| Crystal | Case | Method | Remark | Activation barrier (from the adsorbed state) [eV] | Transition-state energy (relative to the separated reactants) [eV] | Reverse barrier (from the adsorbed products) [eV] | Overall barrier (largest rise from any state to a later one, desorption included) [eV] |
|---|---|---|---|---|---|---|---|
| low-cristobalite SiO2(101) with 4.9 single silanol groups per square nanometre | reaction O-Si(nPr)(OMe)2* + H → O-Si(nPr)(OMe)* + MeOH (ligand's removal by a hydrogen atom; following O-H* + Si(nPr)(OMe)3 → O-Si(nPr)(OMe)2* + MeOH; the grafted Si is bonded to one O of the surface), lateral cell area of 1.63 nm² | RPBE//r²SCAN+rVV10 | not checked against measurements | 0.98 | 1.03 | 0.96 | 1.03 |